Within r2SCAN, Pt at the Ir position (Pt_Ir) in V2MoIr in Fm-3m, no. 225 (1/8 substitution) is found to have an electronic DOS in a window of about ±0.4 eV centered on the Fermi energy of 1.105 states/eV per atom.